Simulation summary

When the reaction [C5H7O2]* + Mo(NMe2)4 → NMe2* + [C5H7O2]Mo(NMe2)3* (Mo(NMe2)4 = tetrakis(dimethylamido)molybdenum) at a full inhibitor layer of acetylacetone (enol) (bound by Hacac → C5H7O2* + ½ H2; 3.4 per nm²), less one molecule per cell, on pristine TiN(100) (lateral cell area: 1.78 nm²) is calculated with optB88-vdW//r2SCAN+rVV10 (remark: not checked against measurements; other bonds change too), the reaction energy before product desorption, relative to the separated reactants is 0.18 eV. We ran scalar-relativistic CCSD(T) on the isolated neutral Fe–I diatomic system (energies in the center-of-mass system, collision at zero impact parameter, lowest state found) (remark: not checked against measurements; less sure, as one determinant describes the pair poorly) and found that its closest-approach distance at 100 eV is 1.114 Å.